DFT results

AlGaN with 30% Al content doped with 10^19 cm⁻³ of silicon and grown at 750 °C under Δμ(N) = −1 eV / VASP (PBEsol, Makov-Payne) / common logarithm of the number of conduction electrons per cubic centimetre 19.00 / supersaturation of the n-type dopant -0.128 eV
AlGaN with 88.5% Al content doped with 10^17.5 cm⁻³ of silicon and grown at 1300 °C under Δμ(N) = −1 eV / our DFT code (r2SCAN, Freysoldt) / common logarithm of the number of conduction electrons per cubic centimetre 17.28 / log10 fixed negative charge concentration (cm⁻³) 16.7 / supersaturation of the n-type dopant -0.342 eV
AlGaN with 32% Al content doped with 10^17.9 cm⁻³ of silicon and grown at 1050 °C under Δμ(N) = −0.5 eV / our DFT code (r2SCAN, Freysoldt) / common logarithm of the number of conduction electrons per cubic centimetre 17.74 / log₁₀ of the total cation-vacancy density in cm⁻³, isolated plus complexed 9.818 / supersaturation of the n-type dopant -0.319 eV